First-principles data

a near-interface V_O–H defect in the o-HfO₂(100)/a-SiO₂ stack (0.7 Å into the orthorhombic HfO2 from interface 1) was studied in HISS (remark: one site in one model; the passivant doesn't stay bonded at the defect; the defect moves or rebonds away from this site; its depth differs with its charge; the same calculation in HSE06 missed its lab check), where its (+3/+1) charge transition level above the VBM of orthorhombic HfO₂ equals 4.39 eV.